When Al₂GaP₂As in Imm2 is calculated with PET-OMat-S (machine-learned potential), the formation energy is -0.51 eV/atom.
We ran PBEsol on PbNbO₃ in Pm-3m and found that its formation energy is -2.10 eV/atom.
We ran LDA on Sr₂AsI in R-3m (remark: doubtful: it includes the strain energy of another functional's geometry) and found that its formation energy is -1.60 eV/atom.
We ran PBEsol on LaCuSb2O7Cl in P4/mmm and found that its formation energy is -1.60 eV/atom.
When Cs3SbO4 in Imm2 is calculated with LAK, the formation energy is -1.79 eV/atom.
When SnGe3Si6 in Imm2 is calculated with PET-MAD-S 1.6 (machine-learned potential), the formation energy is 0.04 eV/atom.
We ran LDA on Cd₃SiS₂F₆ in P-3m1 (remark: doubtful: it includes the strain energy of another functional's geometry) and found that its formation energy is -2.05 eV/atom.
We ran SCAN on Ga₃O in P6₃22 (remark: doubtful: it includes the strain energy of another functional's geometry) and found that its formation energy is -0.26 eV/atom.
When Ag₃AuIn₈ in Ibam is calculated with PBEsol, the formation energy is -0.09 eV/atom.
We ran PBEsol on Pd3Ge in P63/mmc and found that its formation energy is -0.37 eV/atom.
When Li₂HgSnSSe₃ in Cm is calculated with PET-OMAD-S (machine-learned potential), the formation energy is -0.69 eV/atom.
We ran r2SCAN on BiGaSeO6 in P312 (remark: doubtful: two programs disagree under PBEsol) and found that its formation energy is -1.27 eV/atom.
We ran r2SCAN on ordered In₀.₂₅Ga₀.₇₅P₀.₅As₀.₅ in P3m1 and found that its formation energy is -0.43 eV/atom.
We ran r2SCAN on Ga₄NAs₂Bi in R3m and found that its formation energy is -0.06 eV/atom.
When Cu₈Ru in I4/mmm is calculated with MACE-MPA-0 (machine-learned potential), the formation energy is 0.12 eV/atom.
When ZrVF₆ in I4/mmm is calculated with rSCAN (remark: doubtful: it includes the strain energy of another functional's geometry), the formation energy is -3.70 eV/atom.
When TiSn₃S₈ in P3m1 is calculated with rev-vdW-DF2, the formation energy is -0.72 eV/atom.
When alpha-CO in P213 is calculated with optPBE-vdW, the formation energy is -0.54 eV/atom.
We ran r2SCAN on PbCoC₂O₆ in R-3m and found that its formation energy is -1.38 eV/atom.
We ran PBEsol on SrZnS₂O₈ in P-3 and found that its formation energy is -1.92 eV/atom.
When ordered InSn₀.₅Ge₀.₅Te₂ in P2/m is calculated with PBEsol, the formation energy is -0.22 eV/atom.
When Ti2RuNiSb2 in I-42d is calculated with MACE-MPA-0 (machine-learned potential), the formation energy is -0.60 eV/atom.
When ordered Mg₀.₂Cd₀.₆Zn₀.₂S₀.₆Se₀.₄ in P1 (ordered P1 structure with 47% unlike-atom pairs) is calculated with SevenNet-0 (machine-learned potential), the formation energy is -0.80 eV/atom.
When Be4CdTe5 in P3m1 is calculated with HSE06, the formation energy is -0.44 eV/atom.
When Sb₂Te₃ in R-3c is calculated with LDA (remark: doubtful: it includes the strain energy of another functional's geometry), the formation energy is 0.04 eV/atom. In the lab, Sb2Te3 (rhombohedral, R-3m) shows a formation enthalpy of -56.5 kJ/mol, or -0.117 eV/atom (298 K).
We ran HSE06 on MgZn5SeTe5 in P3m1 (remark: doubtful: it includes the strain energy of another functional's geometry) and found that its formation energy is -0.74 eV/atom.
When TaAu₅ in Cmmm is calculated with LDA (remark: doubtful: it includes the strain energy of another functional's geometry), the formation energy is 0.04 eV/atom.
We ran SOGGA11 on RuPt₄Zn in P4/mmm and found that its formation energy is -0.19 eV/atom.
When Cu₂Fe₅Pd in Imm2 is calculated with HSE06 (remark: doubtful: it includes the strain energy of another functional's geometry), the formation energy is 0.12 eV/atom.
We ran MACE-MPA-0 (machine-learned potential) on ordered AlP₀.₄Sb₀.₆ in Imm2 and found that its formation energy is -0.30 eV/atom.
When LaZnSn2 in P21/m is calculated with SOGGA (remark: doubtful: it includes the strain energy of another functional's geometry), the formation energy is -0.52 eV/atom.
When ZnTa₄In₅ in P4/mmm is calculated with r²SCAN+SOC, the formation energy is 0.17 eV/atom.